DFT results

| formula | system | functional | remark | result |
|---|---|---|---|---|
| SiH2I_ads → SiH2_ads + I_ads on silicon-terminated TaSi2(10-12) | - | optB88-vdW//rev-vdW-DF2 | the same calculation in rev-vdW-DF2 missed its lab check | ETS − EIS, with the adsorbed reactant as initial state 0.31 eV |
| the reaction AlH(CH3O)* → Al(CH3O)* + H* on Al-terminated Al3Ta(110) | - | rev-vdW-DF2 | this method missed its lab check; the saddle is mainly another motion than the bond's breaking; the top lies below the separated reactants or products | ETS − EIS, with the adsorbed reactant as initial state 0.78 eV |
| CH3CHOH* → CH3CHO* + H* on Ru(0001) | - | optB88-vdW//rev-vdW-DF2 | the same calculation in rev-vdW-DF2 missed its lab check | ETS − EIS, with the adsorbed reactant as initial state 0.76 eV |
| reaction Pt(cyclo[CCHCHCHCH])* → Pt* + cyclo[CCHCHCHCH]* on Si-terminated PtSi(011) (axes b < a < c) | - | rev-vdW-DF2 | this method missed its lab check; the saddle has no imaginary mode on a rigid slab | ETS − EIS, with the adsorbed reactant as initial state 0.87 eV |
| the reaction SiF* → F* + Si* on Si-terminated Mo5Si3(110) | - | RPBE//rev-vdW-DF2 | the saddle has no imaginary mode on a rigid slab | ETS − EIS, with the adsorbed reactant as initial state 1.28 eV |
| CCHCHC(C)O* → CCHCHCC* + O* on Ir(211) | - | optB88-vdW//rev-vdW-DF2 | the same calculation in rev-vdW-DF2 missed its lab check; the barrier may be far too high, as the path may not begin at the reactant's lowest pose | ETS − EIS, with the adsorbed reactant as initial state 1.40 eV |
| RhI2* → RhI* + I* on Rh(111) | - | RPBE//rev-vdW-DF2 | the saddle has no imaginary mode on a rigid slab | ETS − EIS, with the adsorbed reactant as initial state 0.32 eV |
| the reaction SiBrCl* → SiBr* + Cl* on Si-terminated NbSi2(10-12) | - | RPBE//rev-vdW-DF2 | - | ETS − EIS, with the adsorbed reactant as initial state 0.30 eV |
| MoCl dissociation step (MoCl(a) → Mo(a) + Cl(a)) on Mo(321) with an existing silicon adlayer of 16.2 atoms/nm² | 1.11 nm² cell | RPBE//rev-vdW-DF2 | the surface itself rearranges | ETS − EIS, with the adsorbed reactant as initial state 0.50 eV; transition-state destabilisation relative to the clean surface, both energies referenced to the gas (positive = less stable) 0.55 eV |
| CHNCH* fragmentation step giving HCN* + CH* on an IrAl(110) slab with an Al/Ir mixed termination | - | RPBE//rev-vdW-DF2 | - | ETS − EIS, with the adsorbed reactant as initial state 1.55 eV |
| the reaction CH3C(O)CHC(CH2)O* → CH2C(O)CHC(CH2)O* + H* on Ni(111) | - | optB88-vdW//rev-vdW-DF2 | the same calculation in rev-vdW-DF2 missed its lab check | ETS − EIS, with the adsorbed reactant as initial state 0.66 eV |
| MoOBr4* dissociation to MoOBr3* + Br* over the hexagonal MoSi2(10-11) surface with Si termination | - | RPBE//rev-vdW-DF2 | the surface itself rearranges; the top lies below the separated reactants or products | ETS − EIS, with the adsorbed reactant as initial state -0.01 eV; apparent activation energy relative to the gas-phase reactant -1.51 eV |
| CH3C(CH3)NC(CH3)(O)O* → CH3C(CH3)NC(CH3)O* + O* on Cu(111) | - | RPBE//rev-vdW-DF2 | - | ETS − EIS, with the adsorbed reactant as initial state 0.21 eV |
| Ta(NH2)Br* + HBr* formation from Ta(HBr)(NH2)Br* on the (10-11) plane of ε-TaN with a terminating N layer | - | RPBE//rev-vdW-DF2 | the top lies below the separated reactants or products | ETS − EIS, with the adsorbed reactant as initial state -0.01 eV |
| cyclo[CH(CH2CH3)CH2CH2CH2CH2]* + * → cyclo[C(CH2CH3)CH2CH2CH2CH2]* + H* over Co(0001) | - | optB88-vdW//rev-vdW-DF2 | the same calculation in rev-vdW-DF2 missed its lab check | ETS − EIS, with the adsorbed reactant as initial state 1.23 eV; apparent activation energy relative to the gas-phase reactant 0.38 eV |
| the reaction N(CH3)3* → CH3N(CH2)CH3* + H* on Al-terminated γ-TiAl(110) | - | RPBE//rev-vdW-DF2 | - | ETS − EIS, with the adsorbed reactant as initial state 1.82 eV; apparent activation energy relative to the gas-phase reactant 1.50 eV |
| Ti(NH2)Cl2*-to-Ti(HCl)(NH)Cl* step over the N/Ti-terminated TiN(100) facet | - | optB88-vdW//rev-vdW-DF2 | the same calculation in rev-vdW-DF2 missed its lab check | ETS − EIS, with the adsorbed reactant as initial state 2.58 eV |
| dissociation of adsorbed TiCl3 into adsorbed TiCl2 and Cl on Si/Ti-terminated C54 TiSi2(131) (a < b < c setting) | - | optB88-vdW//rev-vdW-DF2 | the same calculation in rev-vdW-DF2 missed its lab check | ETS − EIS, with the adsorbed reactant as initial state 0.77 eV |
| Si3H8* → SiH3SiHSiH3* + H* step on the Si-terminated RhSi(011) slab (MnP prototype, axes b < a < c) | - | optB88-vdW//rev-vdW-DF2 | the same calculation in rev-vdW-DF2 missed its lab check; it probably has a faster way to split | ETS − EIS, with the adsorbed reactant as initial state 0.59 eV; apparent activation energy relative to the gas-phase reactant -0.29 eV |
| Ni/Si-terminated NiSi(111): SiClOC(CH3)(CHC(CH3)(O))* -> acac* + SiCl* | acac: acetylacetonate | r²SCAN+rVV10//rev-vdW-DF2 | the same calculation in rev-vdW-DF2 missed its lab check; the barrier may be too low, as DFT didn't follow the whole path | ETS − EIS, with the adsorbed reactant as initial state 0.69 eV |
| surface reaction AlH(CH3)Cl_ads → AlHCl_ads + CH3_ads at the Al-terminated (001) surface of θ-CuAl2 | - | optB88-vdW//rev-vdW-DF2 | the same calculation in rev-vdW-DF2 missed its lab check | ETS − EIS, with the adsorbed reactant as initial state 0.61 eV; apparent activation energy relative to the gas-phase reactant -1.16 eV |
| the reaction NH2NH* → NHNH* + H* on Hf/N-terminated HfN(100) | - | RPBE//rev-vdW-DF2 | the program warned about an electronic state | ETS − EIS, with the adsorbed reactant as initial state 1.09 eV |
| the reaction AlH(acac)* → AlH* + acac* on Al/Co-terminated CoAl(110) | acac: acetylacetonate | rev-vdW-DF2 | this method missed its lab check; a much lower path may exist; an earlier saddle may be higher | ETS − EIS, with the adsorbed reactant as initial state 1.99 eV |
| the reaction C2H2* → 2 CH* on Si-terminated IrSi(011) (axes b < a < c) | - | optB88-vdW//rev-vdW-DF2 | the same calculation in rev-vdW-DF2 missed its lab check; a much lower path may exist | ETS − EIS, with the adsorbed reactant as initial state 2.30 eV; apparent activation energy relative to the gas-phase reactant 0.19 eV |
| the reaction CH2NH* → CH2N* + H* on Si-terminated tetragonal WSi2(112) | - | optB88-vdW//rev-vdW-DF2 | the same calculation in rev-vdW-DF2 missed its lab check | ETS − EIS, with the adsorbed reactant as initial state 1.21 eV; apparent activation energy relative to the gas-phase reactant -0.62 eV |
| CH3N_ads → CH3_ads + N_ads on silicon-terminated Mo3Si(110) | - | rev-vdW-DF2 | this method missed its lab check | ETS − EIS, with the adsorbed reactant as initial state 1.80 eV |
| the reaction Sc(N(CH3)2)3* → Sc(CH3NCH2)(N(CH3)2)2* + H* on Al/Sc-terminated Al3Sc(111) | - | RPBE//rev-vdW-DF2 | - | ETS − EIS, with the adsorbed reactant as initial state 0.91 eV; apparent activation energy relative to the gas-phase reactant 0.16 eV |
| reaction SiOCH(CH2N(CH3)2)(CH3)* → dmap* + Si* on Ni-terminated δ-Ni2Si(100) (axes b < a < c) | dmap: 1-dimethylamino-2-propoxide | RPBE//rev-vdW-DF2 | the saddle has no imaginary mode on a rigid slab | ETS − EIS, with the adsorbed reactant as initial state 1.33 eV |
| reaction Ru(tmm)* → Ru(CH2C(CH)CH2)* + H* on Ru/Si-terminated CsCl-type RuSi(110) | tmm: trimethylenemethane | optB88-vdW//rev-vdW-DF2 | the same calculation in rev-vdW-DF2 missed its lab check | ETS − EIS, with the adsorbed reactant as initial state 1.20 eV |
| the reaction AlH(CH3)* → AlH* + CH3* on Al-terminated Al3Ti(110) | - | r²SCAN+rVV10//rev-vdW-DF2 | the same calculation in rev-vdW-DF2 missed its lab check; the saddle is mainly another motion than the bond's breaking; the top lies below the separated reactants or products | ETS − EIS, with the adsorbed reactant as initial state 0.59 eV |
| Co/Si-terminated CoSi(100): SiH2OC(CH3)(CHC(CH3)(O))* -> acac* + SiH2* | acac: acetylacetonate | optB88-vdW//rev-vdW-DF2 | the same calculation in rev-vdW-DF2 missed its lab check; further bonds break past the saddle | ETS − EIS, with the adsorbed reactant as initial state 1.20 eV |
| conversion of surface-bound cyclo[C(CH3)(SiCl2)CHCHCHCH] to surface-bound cyclo[C(CH3)(SiCl)CHCHCHCH] and one chlorine adatom on the scandium/silicon-terminated (010) face of ScSi (cell edges c < a < b) | - | RPBE//rev-vdW-DF2 | the top lies below the separated reactants or products | ETS − EIS, with the adsorbed reactant as initial state 0.02 eV |